Calculated properties

Formula & Space group & System & Theory & Remark & Result \\
\hline
thiospinel NiCo₂S₄ & - & neutral nickel vacancy, μ_Ni at the Ni-rich limit & r2SCAN meta-GGA & - & unrelaxed formation energy 1.83 eV; change of net moment 0.0 μB \\
BaYMn2O5 & P4/mmm & neutral Mn vacancy, Mn-rich & r2SCAN+U & - & unrelaxed formation energy 5.22 eV; change of net moment 5.7 μB \\
Th3P4-type Th₃As₄ & - & neutral arsenic vacancy, μ_As at the As-rich limit & r2SCAN+rVV10 & - & unrelaxed formation energy 3.46 eV \\
BiCuOSe & P4/nmm & neutral bismuth vacancy, μ_Bi at the Bi-rich limit & r2SCAN meta-GGA & - & unrelaxed formation energy 2.76 eV \\
Ti₄GeSi₇ & P-1 & neutral germanium vacancy, μ_Ge at the Ge-rich limit & r2SCAN meta-GGA & - & unrelaxed formation energy 1.15 eV; change of net moment 0.0 μB \\
La2MnAgAs2O2 & P-4m2 & neutral La vacancy, La-rich & r2SCAN meta-GGA & - & unrelaxed formation energy 10.07 eV; change of net moment -3 μB \\
BaBi2Ta2O9 & I4/mmm & neutral O vacancy, site 4d at 0 0.5 0.25, O-rich & r2SCAN meta-GGA & Another defect let the crystal relax to a form that is 12 meV per atom lower, so the crystal is unstable at 0 K, and these numbers are for the undistorted form & unrelaxed formation energy 4.39 eV; change of net moment 0.0 μB \\
chalcopyrite MgSiAs₂ & - & neutral arsenic vacancy, μ_As at the As-rich limit & r2SCAN meta-GGA & - & unrelaxed formation energy 3.42 eV; change of net moment 1 μB \\
Mg₃CdO₄ & Pmn2₁ & neutral magnesium vacancy, Wyckoff position 4b (0.25, 0.66, 0.0), in the Mg-rich limit & r2SCAN meta-GGA & - & unrelaxed formation energy 9.95 eV; change of net moment 2 μB \\
YRh₂B₂C & I4/mmm & neutral carbon vacancy, μ_C at the C-rich limit & r2SCAN meta-GGA & - & unrelaxed formation energy 0.67 eV; change of net moment 0.0 μB \\
LiPbP₃O₉ & P-1 & neutral phosphorus vacancy, 2i site at (0.27, 0.84, 0.44), P-rich conditions & r2SCAN meta-GGA & - & unrelaxed formation energy 15.72 eV; change of net moment 1 μB \\
chalcopyrite CuGaS₂ & - & neutral sulfur vacancy, μ_S at the S-rich limit & r2SCAN meta-GGA & - & unrelaxed formation energy 3.95 eV; change of net moment 0.0 μB \\